Computed values

LiAgCO3 (P21); SevenNet-0 (machine-learned potential) (remark: doubtful: the cell and its end members may not have kept one structure); mixing enthalpy with respect to P21/m Ag2CO3 and P21/m Li2CO3 18.07 meV atom⁻¹
Li3AgC2O6 (P1); SevenNet-0 (machine-learned potential) (remark: doubtful: the cell and its end members may not have kept one structure); mixing enthalpy with respect to P21/m Ag2CO3 and P21/m Li2CO3 17.14 meV atom⁻¹